According to rev-vdW-DF2, rhombohedral GaSbSeTe2 (space group R3m) has a volume of 28.1 Å³/atom.
At the DFT (PBEsol) level, CaYCo2Ga (space group Imm2) shows a volume of 17.8 Å³/atom.
According to DFT (r2SCAN), tetragonal CoScZnZr (space group P4mm) has a volume of 17.4 Å³/atom.
At the PET-OMat-S (machine-learned potential) level, MnFe6Co (space group Pmm2) shows a volume of 11.4 Å³/atom.
At the HSE06+D3(BJ) level, monoclinic PtS4Ta (space group P2/m) (0.5 GPa) shows a volume of 18.4 Å³/atom.
According to SevenNet-0 (machine-learned potential), orthorhombic Ga4InP3Sb2 (space group Imm2) (+0.8% uniaxial deformation along [001]) has a volume of 25.1 Å³/atom.
At the MACE-MPA-0 (machine-learned potential) level, Ta3TiW2C3 (space group P3m1) shows a volume of 13.2 Å³/atom.
According to DFT (PBEsol), Ga4Si3GeO14 (space group R-3m) has a volume of 9.0 Å³/atom.